Calculations on Y2PdGe (space group Amm2) with r2SCAN yield a heat of formation of -0.99 eV/atom.